{"formula": "MgAl2Te4", "sg": "I422", "case": "external pressure of 4 GPa", "xc": "PBEsol", "atomic volume [A^3/atom]": 26.1}